atomic N on the stepped Mo(321) surface, 1.8 N/nm², most stable site; rev-vdW-DF2; largest host-lattice atomic displacement u_max 0.28 Å; strain energy in the host matrix 0.48 eV
monoclinic (P21/c) ZrO2 with Ca on 3.12% of the cation sites and Ta on 6.25% of the cation sites, stress-free, one quasi-random Zr29Ta2CaO64 cell; HSE06 (remark: not checked against measurements); mean high-frequency relative permittivity 4.52
hafnium orthosilicate [I41/amd], O-site vacancy complexed with a P dopant on a Si site, lowest formation energy configuration for each q; DD-r²SCAN (remark: not checked against measurements); relaxation volume (charge state -3, electron reservoir at the VBM) 8.8 Å³; relaxation volume for q = -3, EF at the CBM -2.9 Å³; sensitivity of the defect formation energy to biaxial tensile strain in the (001) plane, charge state -3, electron chemical potential at the VBM -207 meV/%; minimum ∂E_form/∂ε over orientations, uniaxial tension along [100] with lateral relaxation, charge state -3, Fermi level at Ev -130 meV/%; max. dE_f/dε over orientations (uniaxial stress ∥ [100], tensile ε > 0, q = -3, EF = E_VBM) -66 meV/%
dissociation of adsorbed AlH(CH3)2Br into adsorbed Al(CH3)2Br and an adsorbed H atom on Al-terminated γ-TiAl(110); harmonic transition-state theory on RPBE//rev-vdW-DF2 (remark: a bond is so stretched that an adsorbate may be little more than its pieces; the saddle has no imaginary mode on a rigid slab); log10 of the forward rate constant in s⁻¹ at 200 °C 12.2; log10 of the forward rate constant in s⁻¹ at 300 °C 12.2; log10 of the forward rate constant in s⁻¹ at 400 °C 12.2
NiO (bulk) [Fm-3m], etch reaction NiO(s) + 2 CH3COOH(g) → Ni(CH3COO)2(g) + H2O(g); rev-vdW-DF2//r²SCAN+rVV10 (remark: only r2SCAN+rVV10 has a lab check's verdict; a structure isn't fully relaxed; another spin state is close in energy); ΔE_rxn per atom removed (overall reaction) 0.45 eV
amorphous indium gallium zinc oxide with an atomic ratio of In:Ga:Zn = 3:1:2, O atom (bonded to 1 In, 1 Ga and 1 Zn; 3.69 Å from the defect) at an O vacancy (charge +2; the missing O was bonded to 1 In, 2 Ga and 1 Zn; nearest metals Zn at 2.0 Å, In at 2.1 Å, Ga at 2.2 Å, Ga at 2.3 Å and In at 3.7 Å); HSE06 on r²SCAN geometries (remark: such values missed their lab check; a learned potential made the glass; includes a lasting rearrangement of the glass); ¹⁷O quadrupolar coupling constant C_Q 4.42 MHz
SiHI3(ads) on NiSi2(111) with Si termination; optB88-vdW//rev-vdW-DF2 (remark: the same calculation in rev-vdW-DF2 missed its lab check); adsorption energy, with more negative values meaning stronger binding -0.83 eV; reaction energy to form it from the gases HI, SiH4 and H2 -2.89 eV
3R-molybdenum disulphide [R3m], Mg dopant on a Mo site; HSE06 (remark: a charge may not be stable; a lower state may be missing); transition level ε(-2/-3) measured from the VBM 1.33 eV; transition level ε(-2/-3) measured down from the CBM 0.00 eV
hydroxylated monoclinic HfO2(-111), with 2.3 terminal OH and 2.3 bridging OH per nm², S atom (in C2H5S; bonded to C, and to 2 Hf of the surface) of the adsorbed product of the step OH* + EtSH → SEt* + H2O, coverage 0.76 per nm²; r²SCAN on r²SCAN+rVV10 geometries (remark: the product may have lower forms); Q_Bader of S (ground state) -0.62 e; Bader charge on S in the core-hole state, including the charge of the hole -0.35 e; gain in QTAIM electron population of the adsorbate due to the core hole (exaggerates the charge transfer) 0.34
substitutional Gd on the Hf site with a paired O vacancy at the 180° domain boundary on the (010) plane in polar Pca2₁ HfO2, Pbca-like wall with tetragonal mode reversed and polar layers in registry, q = +1, defect pair at (0, 0, 0) and (0.25, -0.25, -0.25) in the nonpolar parent cell, 3-fold coordinated O site, one pair per 53 Å² of wall, wall motion with O passing through the cation plane; r²SCAN+rVV10 (remark: not checked against measurements); domain-wall motion barrier without the defect, for the same wall area 0.826 eV
amorphous indium gallium zinc oxide with an atomic ratio of In:Ga:Zn = 2:1:1, O atom (bonded to 3 In and 1 Ga; 2.90 Å from the defect) at an O vacancy holding one H (charge -1; as H on metal; the missing O was bonded to 3 In and 1 Zn; nearest metals Ga at 1.6 Å, In at 1.7 Å, In at 2.4 Å, Zn at 3.0 Å and In at 3.6 Å); HSE06 on r²SCAN geometries (remark: such values missed their lab check; a learned potential made the glass; metals trap two of the electrons, and in HSE06 such forms are almost never as stable as charge +1); ¹⁷O quadrupolar coupling constant C_Q 2.60 MHz
O impurity at the coincidence-matched Ru(0001)/bilayer-graphene heterointerface, 1 solute per 0.82 nm², 13:16 surface-cell coincidence, twist 13.9°, graphene strain -1% and -1%; r²SCAN+rVV10 (remark: not checked against measurements; an idealized interface, with no sites tried inside the graphene); energy change on moving the solute from an interstitial site in bulk Ru to the most stable segregation site -2.98 eV
SiH4 on hydroxylated bixbyite Y2O3(111) with 3.1 bridging OH per nm², intact molecule, surface coverage 0.52 nm^-2; r²SCAN+rVV10 (remark: not checked against measurements); Ead (negative values indicate attraction to the surface) -0.89 eV
fragmentation of gaseous RhF5⁺ to RhF4⁺ and a neutral F atom; ωB97M-V//ωB97X-D3(BJ) (remark: not checked against measurements; a ground state's spin is unsure); energy of dissociation at 0 K 0.76 eV
nitrogen vacancy near the Si3N4/Si(001) interface, z = 0.2 Å into a-Si3N4 (z = 0 at interface 2), bonding neighbors: 3 Si; TASK (remark: one site in one model; a nearby site is lower; a lower state of another sort isn't counted; the same calculation in HSE06 missed its lab check); E(+1/0) − EV, with EV of Si 0.47 eV
NH3 on 1 ML fcc-site H preadsorbed on Co(0001), intact molecule, surface coverage 1.19 nm^-2; RPBE (remark: not checked against measurements); Ead (negative values indicate attraction to the surface) -0.02 eV
Chevrel phase CaMo6S8, r2SCAN-optimized geometry; HSE06; average Fermi velocity 2.00 ×10⁵ m/s
F/Ge(100), coverage 4.7 F nm⁻², adsorbed on the clean p(2×2) buckled-dimer reconstruction, reaction HF(g) → F(surface) + 1/2 H2(g), cell area 1.28 nm²; rev-vdW-DF2//r²SCAN+rVV10 (remark: r2SCAN+rVV10 missed its lab check on metals); mean reaction energy between zero coverage and this coverage -0.77 eV
gaseous HBr, name: hydrogen bromide; B2GP-PLYP-D3(BJ)//ωB97X-D3(BJ) (remark: not checked against measurements); adiabatic ionization potential 11.47 eV
α-quartz silicon dioxide [P3221], C at an interstitial site, M_tot = 0 μ_B at q = 0, M_tot = 1 μ_B at q = -1; HSE06 (remark: one vibration describes it poorly; such values missed their lab check); Huang–Rhys factor in charge state 0, starting from the geometry of charge state -1 81; effective phonon energy at charge 0, 0/-1 configuration coordinate 24 meV; Huang–Rhys factor in charge state -1, starting from the geometry of charge state 0 40; effective phonon energy at charge -1, 0/-1 configuration coordinate 36 meV; emission bandwidth at 0 K for hole capture by a center of charge -1 0.62 eV
gaseous Ga(tBu)3, name: tris(tert-butyl)gallium; ωB97M-V//ωB97X-D3(BJ); Ga 4p character of the excess-electron orbital in the relaxed anion 66 %; Ga 4s character of the excess-electron orbital in the relaxed anion 12 %; C 2p character of the excess-electron orbital in the relaxed anion 10 %; H 1s character of the excess-electron orbital in the relaxed anion 5 %; root-mean-square radius of the excess electron's orbital at the optimized anion geometry 2.2 Å
gas-phase reaction RhCp(CO)(thf) → RhCp(CO) + THF, thf: tetrahydrofuran; ωB97M(2)//PBE0-D3(BJ) (remark: not checked against measurements; a ground state's spin is unsure); bond strength as the dissociation enthalpy at T = 298 K 107.3 kJ mol⁻¹
gas-phase reaction RuCp(allyl)(CO) + NH3 → RuCp(NH2)(CO) + propene; ωB97M-V//PBE0-D3(BJ) (remark: not checked against measurements; the barrier from the reactants' complex may be much higher); ΔH‡ (298 K), one step, relative to separated reactants 107.6 kJ mol⁻¹; Gibbs free energy of activation at 298 K and 1 bar (one step, relative to separated reactants) 152 kJ mol⁻¹; Gibbs free energy of activation at 500 K and 1 bar (one step, relative to separated reactants) 183 kJ mol⁻¹; Gibbs free energy of activation at 700 K and 1 bar (one step, relative to separated reactants) 214 kJ mol⁻¹
gaseous Zn(C2H5)(hfac), 10 Pa in 100 Pa of N2, hfac: hexafluoroacetylacetonate; unimolecular rate theory on ωB97M(2)//PBE0-D3(BJ) (remark: the same calculation in ωB97M-V missed its lab check on main-group rates); log₁₀ of the overall single-step unimolecular decomposition rate (s⁻¹) at 100 °C -15.6; log₁₀ of the overall single-step unimolecular decomposition rate (s⁻¹) at 200 °C -9.6; log₁₀ of the overall single-step unimolecular decomposition rate (s⁻¹) at 300 °C -5.7; log₁₀ of the overall single-step unimolecular decomposition rate (s⁻¹) at 400 °C -2.6; T_dec (total one-step unimolecular decomposition rate = 0.01 s⁻¹) 420 °C
gas-phase fragmentation reaction [Rh(NH2)2]⁺ → [NH2]⁺ + Rh(NH2); ωB97M-V//ωB97X-D3(BJ) (remark: not checked against measurements; a ground state's spin is unsure; spin-contaminated); energy of dissociation at 0 K 6.09 eV
decomposition of chemisorbed or physisorbed CH3CH(CH3)NC(CH3)N to surface-bound CH3C(CH3)NC(CH3)N and H on Al/Ni-terminated NiAl(110); rev-vdW-DF2 (remark: this method missed its lab check); energy barrier for the surface reaction from the adsorbed initial state 1.01 eV
thermal ALD of RuSi using RuH2(PF3)4 followed by SiH3Cl on Ru/Si-terminated CsCl-type RuSi(110), doses: 10 Pa for 2 s then 100 Pa for 10 s, with 5 s purges; a mean-field microkinetic model on optB88-vdW//rev-vdW-DF2 (worse than guessing on published processes) (remark: this model missed its lab check; growth from the precursor alone may be false; some by-products' volatility is assumed; saturation is unsure, as dense layers rebuild the surface; self-limited growth, off the film's composition; the precursor alone deposits more if its residues can form a compound; growth that counts as self-limited may still rise with the dose); net Ru atom uptake per ALD cycle at 400 °C 4.1 atoms/nm²; net Si atom uptake per ALD cycle at 400 °C 6.1 atoms/nm²
gaseous MnCpF, name: (cyclopentadienyl)fluoromanganese; ωB97M-V//ωB97X-D3(BJ) (remark: spin-contaminated); C 2p contribution to the orbital from which the electron is removed in vertical ionisation 80 %; Mn 3d contribution to the orbital from which the electron is removed in vertical ionisation 15 %; r_rms of the orbital vacated on vertical ionisation 1.8 Å
transition state of the gas-phase ligand exchange Pt(MeCp)(CH3)3 + SiH3N(CH3)2 → Pt(N(CH3)2)(MeCp)(CH3)2 + SiH3CH3, along the singlet reaction coordinate; ωB97X-D3(BJ); Si···C separation in the nascent bond 2.15 Å; Mayer bond order of the forming Si-C bond 0.69
bare Cu(111), tricarbonyl(trimethylenemethane)ruthenium adsorbed on a full inhibitor layer of 1-hexyne (bound by BuCCH → C6H9* + ½ H2; 6.1 per nm²), less one molecule per cell,, 1.48 nm² cell; r²SCAN+rVV10; minimum O(molecule)–H(inhibitor) distance 2.42 Å; vertical position of the precursor's Ru atom relative to the topmost non-hydrogen atom of the unperturbed layer, positive above 1.9 Å; q_Bader of the adsorbed molecule -0.01 e
single gas-phase pair of neutral Cl and Sr atoms, lowest potential curve found, separated-atom asymptote set to zero; scalar-relativistic CCSD(T) (remark: not checked against measurements); pair interaction energy at an interatomic distance of 1.3 Å 41.43 eV; pair interaction energy at an interatomic distance of 1.4 Å 28.73 eV; pair interaction energy at an interatomic distance of 1.5 Å 19.32 eV; pair interaction energy at an interatomic distance of 1.6 Å 12.40 eV; pair interaction energy at an interatomic distance of 1.8 Å 3.696 eV; pair interaction energy at an interatomic distance of 2 Å -0.817 eV
reaction Ru(CH2CHCH2)(CH2CCH2)(cod)* → Ru(CH2CHCH2)(cod)* + CH2CCH2* on Ru(0001), cod: 1,5-cyclooctadiene; rev-vdW-DF2 (remark: this method missed its lab check; a bond is so stretched that an adsorbate may be little more than its pieces; the barrier may be far too high, as the path may not begin at the reactant's lowest pose); energy barrier for the surface reaction from the adsorbed initial state 0.45 eV